Simulation summary

At the DFT (r2SCAN) level, RbCa2O6At [R-3] shows a m<sub>e</sub>* of 0.76 m_e.

At the DFT (PBEsol) level, trigonal Al<sub>2</sub>Bi<sub>2</sub>InP [No. 156] (at the lattice parameters of InAl<sub>2</sub>PSb<sub>2</sub>) shows a density of electronic states g(E) within roughly 0.2 eV on either side of the Fermi level of 0.181 states/eV per atom.

In experiments on ClCs (Pm-3m), the cohesive energy is 3.23 eV per atom. According to AFQMC, hexagonal ClCs [No. 194] has a cohesive energy of 3.313 eV per atom.

According to hybrid DFT (HSE06), monoclinic Al<sub>2</sub>GaZn<sub>2</sub> [No. 10] (at the lattice parameters of Mg<sub>2</sub>GaAl<sub>2</sub>) has a density of electronic states g(E) within roughly 0.2 eV on either side of the Fermi level of 0.368 states/eV per atom.

At the hybrid DFT (HSE06) level, NaYW2O8 [I-4] shows a calculated VBM–CBM gap of 5.49 eV.

According to PET-OMAD-S+D3(BJ) (machine-learned potential), triclinic AlGaMgSSe<sub>2</sub>Te [No. 1] has a speed of sound (shear waves, polycrystal) of 2.142 km/s and a Debye temperature (elastic) of 244.9 K.

According to DFT (PBEsol), RbCd4P2Sb [R-3m] has an arithmetic mean of the Voigt and Reuss shear moduli of 19.25 GPa, an E<sub>VRH</sub> of 49.62 GPa, a c<sub>11</sub> of 79.61 GPa, a c<sub>12</sub> of 33.18 GPa, a c<sub>13</sub> of 21.34 GPa and a c<sub>33</sub> of 52.73 GPa.

According to DFT (r2SCAN), cubic AlRuSc<sub>2</sub> [No. 225] (at the lattice parameters of Sc<sub>2</sub>RuCo) has a mean nearest-neighbor separation of 2.727 Å and a mean Al-site bond distance (CN = 8) of 2.727 Å.

At the DFT (r2SCAN) level, rhombohedral Ag<sub>5</sub>Mg [No. 155] shows an E<sub>f</sub> of -0.08 eV per atom.

According to DFT (r2SCAN), monoclinic ZrO2 [P21/c] (-1.2% uniaxial strain along [010]) has a total energy per atom referenced to zero strain of 1.167 meV/atom and a stress along the uniaxial loading direction (positive for tension) of -2.490 GPa.

According to AM05, orthorhombic CoCuW<sub>2</sub> [No. 25] has a volume per atom of 13.1 A^3/atom.

At the vdW-DF-cx level, AlGa4N3O3 [Pmm2] shows a volume per atom of 12.3 A^3/atom.

According to MACE-MPA-0+D3(BJ) (machine-learned potential), trigonal Hf<sub>2</sub>S<sub>3</sub>Se<sub>3</sub>Zr [No. 156] has a volume per atom of 23.1 A^3/atom.

According to DFT (PBEsol), trigonal AlGa<sub>5</sub>N<sub>2</sub>P<sub>4</sub> [No. 156] (-1.6% (11-20) biaxial strain) has a minimum optical phonon frequency ω<sub>min</sub> at the Γ point (imaginary modes negative) of 48.06 cm-1.

According to DFT (r2SCAN), Ga3Bi3TeSe5 [Cm] (remark: doubtful: the gap is so narrow that the bands may be inverted) has a m<sub>e</sub>* of 0.15 m_e.

At the DFT (PBEsol) level, SiPtO4 [I41md] shows a m<sub>e</sub>* of 0.53 m_e.

According to HLE17, tetragonal AlAs<sub>5</sub>Ga<sub>2</sub>In<sub>2</sub> [No. 119] has an orientationally averaged effective hole mass (harmonic average) of 0.087 m_e.

According to DFT (PBEsol), tetragonal BeLiO<sub>4</sub>V [No. 82] (+1.5% (100) biaxial strain) has a minimum optical phonon frequency ω<sub>min</sub> at the Γ point (imaginary modes negative) of 213.1 cm-1, a one-third of the trace of the high-frequency dielectric tensor of 3.511 and a long-wavelength index of refraction (isotropic average) of 1.874.

According to hybrid DFT (HSE06), rhombohedral CdHg<sub>4</sub>S<sub>3</sub>Te<sub>2</sub> [No. 160] has an E<sub>f</sub> of -0.28 eV per atom.

When GaN (P63mc) at ambient pressure is measured, the electronic permittivity is 5.3. When GaN (wurtzite, P63mc) at ambient pressure is measured, the refractive index is 2.5. At the r2SCAN+D4 level, rhombohedral GaN [No. 160] (at p = 2.5 GPa) shows a one-third of the trace of the high-frequency dielectric tensor of 5.422, a long-wavelength index of refraction (isotropic average) of 2.329 and a refractive index difference n<sub>e</sub> − n<sub>o</sub> of 0.015.

According to DFT (PBEsol), rhombohedral AlBiLiO<sub>6</sub>Sc [No. 146] (uniaxial strain ε = +1.5% along [1-100]) has a volume per atom of 11.0 A^3/atom.

At the hybrid DFT (HSE06) level, delafossite CuAlO2 [R-3m] (-2% biaxial strain in the (11-20) plane) shows a calculated VBM–CBM gap of 3.72 eV.

According to DFT (r2SCAN), tetragonal SbScSe [No. 139] has an E<sub>f</sub> of -1.17 eV per atom.

At the DFT (r2SCAN) level, monoclinic F<sub>14</sub>NbSr<sub>2</sub>Ta [No. 6] (-1.5% (001) biaxial strain) shows a total (electronic + ionic) dielectric constant of 8.2.

At the DFT (LDA) level, RbCuAg2TeSe [Cm] shows an orientationally averaged effective hole mass (harmonic average) of 0.410 m_e, an arithmetic mean of the Voigt and Reuss shear moduli of 11.22 GPa, an E<sub>VRH</sub> of 28.34 GPa, a max. Γ phonon freq. (computed cell) of 310.3 cm-1, an energy of mixing ΔE<sub>mix</sub> (reference states: RbCu<sub>3</sub>TeSe and RbAg<sub>3</sub>TeSe, both in space group P3m1) of -5.068 meV/atom and a Voigt-Reuss-Hill Poisson ratio ν<sub>VRH</sub> of 0.264.

According to r2SCAN+D3(BJ), orthorhombic InIr<sub>2</sub>Y<sub>2</sub> [No. 71] has a volume per atom of 21.2 A^3/atom.

At the DFT (r2SCAN) level, cubic AlNiSn [No. 216] shows a density of electronic states g(E) within roughly 0.2 eV on either side of the Fermi level of 0.319 states/eV per atom, a Fermi-surface average of v<sub>F</sub> of 9.980 10⁵ m/s, a direction-averaged ω<sub>p</sub> of 7.212 eV and an orientation-averaged ρλ product of 9.850 10⁻¹⁶ Ω m².

According to rSCAN, tetragonal InTi<sub>3</sub>Zn<sub>2</sub> [No. 123] (remark: doubtful: it includes the strain energy of another functional's geometry) has an E<sub>f</sub> of -0.22 eV per atom.

According to DFT (PBEsol), tetragonal InTa<sub>2</sub> [No. 139] has a volume per atom of 18.8 A^3/atom.

At the DFT (PBEsol) level, orthorhombic BaCaGe<sub>2</sub>Zn<sub>2</sub> [No. 44] shows a bulk modulus B of 50 GPa.

According to DFT (r2SCAN), Al2B5N6P [R3m] has a density of electronic states g(E) within roughly 0.4 eV on either side of the Fermi level of 0.030 states/eV per atom.

According to HSE12, cubic BInTi<sub>3</sub> [No. 221] (remark: without LO-TO splitting) has a top zone-centre optical mode of 711 cm-1.